Calculated properties

crystal  space group  case  method  remark  result
L10 VPt  -  [001] axis strained uniaxially by +1%  DFT-PBEsol  without LO-TO splitting  top zone-centre optical mode 224 cm-1
Cu3Ti-type Cu3Sn  -  biaxial ε∥ = +1.6%, (001) plane  hybrid DFT (HSE06)  without LO-TO splitting  top zone-centre optical mode 195 cm-1
lithium zinc gallium sulfide (LiZn2GaS4)  I-42m, tetragonal  pressure: 10 GPa  DFT (r2SCAN)  -  volume change -11.48 %
tungsten oxide (WO2)  Fm-3m, cubic  biaxial ε∥ = +0.5%, (001) plane  hybrid DFT (HSE06)  -  calculated bandgap 0.0 eV
Ba2CaTe3  P-3m1  -  mBJ  -  calculated bandgap 2.2 eV
Cd1 Cu2 Ge1 S1 Te3  Cm, monoclinic  -  HISS  -  electron effective mass m* 0.25 m₀
gold tin antimonide (AuSn2Sb)  R-3m, rhombohedral  (0001) biaxial strain, ε∥ = +3%, ε⊥ = 0  hybrid DFT (HSE06)  -  density of states within about 0.2 eV of the Fermi energy 0.398 states/eV per atom; Fermi velocity averaged over the Fermi surface 10.59 10⁵ m/s; E_strained − E_unstrained 18.36 meV atom⁻¹; ⟨σ∥⟩ (tension positive) 3.397 GPa
intermetallic LaYCu2In6  Amm2, orthorhombic  -  DFT-PBEsol  without LO-TO splitting  top zone-centre optical mode 242 cm-1
barium aluminum vanadium oxide (Ba2AlVO6)  Fm-3m, cubic  fixed Sr2AlVO6 cell  PBE0-1/3  -  calculated direct band gap 4.365 eV
zirconium magnesium germanide (Zr2Mg3Ge)  Pmm2, orthorhombic  -  DFT-PBEsol  without LO-TO splitting  top zone-centre optical mode 358 cm-1
Ca4Zn2SbAsBi2  Cm  -  AM05  -  calculated bandgap 0.2 eV
NaCl-type LaP  -  -  DFT-PBEsol  -  Voigt–Reuss–Hill shear modulus 45.97 GPa; aggregate Young's modulus Y (VRH) 115.2 GPa; elastic stiffness c11 179.5 GPa; elastic stiffness c12 26.82 GPa; elastic stiffness c44 32.31 GPa; highest phonon frequency at q = 0 for the cell used in the calculation 222.1 cm-1
Cu3PSe4  P-43m  +1% biaxial strain in the (001) plane  HSE03  -  E_strained − E_unstrained 0.914 meV atom⁻¹; ⟨σ∥⟩ (tension positive) 0.696 GPa
zinc-blende InP  F-43m  +3.6% shear strain between [001] and [110]  DFT (r2SCAN)  -  E_strained − E_unstrained 4.778 meV atom⁻¹; τ_shear 1.650 GPa
Ca5 S3 Se1 Te1  Cm, monoclinic  -  DFT (r2SCAN)  -  volume 26 Å^3/atom
intermetallic Ti6PtGa  Pm-3, cubic  -  PET-MAD-S 1.6 (machine-learned potential)  -  longitudinal wave velocity of the polycrystalline aggregate 5.247 km/s; shear sound speed (polycrystalline) 2.677 km/s; θD from the mean sound velocity 354.6 K